Simulation summary

At the PBEsol level, a (112̄2) slab of D88 Si₃Ti₅ shows a surface energy σ of 2.28 J/m². At the r2SCAN level, As₄Fe₃MnSr₂ (P4₂/mcm, No. 132) shows a net magnetization of 0.00 μB per atom. According to r²SCAN+rVV10, SiTe₆Ti₂ (P3̄1m, No. 162) has an enthalpy of formation of -0.49 eV/atom. According to r2SCAN, As₄Ba₂O₂TaTi₃ (Pmma, No. 51) has a volumetric mass density of 6.29 g/cc, an energy relative to the most stable decomposition products of 55 meV/atom, a cohesive energy of 5.29 eV/atom and an electronic DOS g(EF) of 0.28 per eV per atom. At the band alignment in G0W0 (on r²SCAN's bands) level, a (0001) slab of Bi₂Ge₂S₅ (P3̄m1, No. 164) (remark: the crystal distorts in a learned potential) shows a G0W0 ionization potential of the most stable surface of 6.27 eV and an EA (G0W0) of 5.26 eV. At the r²SCAN+rVV10 level, As₁₀Cs₃Ga₁₃ (R3̄, No. 148) shows a calculated electronic band gap of 0.64 eV. According to the study of adsorption in HSE06 (starting from r²SCAN's structures), a (100) slab of Cu₂Ga₂GeS₈Si (C2, No. 5) (slab: large) has a ΔE_ads(CO) at the HSE06 level of -0.45 eV. At the r2SCAN level, N₃₃Ti₂₈ (Fmmm, No. 69) shows a weighted surface energy of the Wulff shape of 1.12 J/m², an area fraction of the dominant facet family in the Wulff shape of 40 %, a degree of flatness of the equilibrium particle shape of 1.28, an elongation ratio of the Wulff shape of 1.11, an ECS sphericity of 0.80 and an energy of formation of a 5 nm nanocrystal of -1.680 eV/atom.